GGA-PBE predicts that CdCu2O4Zn (No. 8) has a formation energy of -0.74 eV/atom.
LAK gives HfTi3Si4 (Pmn21) (Pmn21 order with 40% unlike pairs) (remark: doubtful: it includes the strain energy of another functional's geometry) a formation energy of -0.72 eV/atom.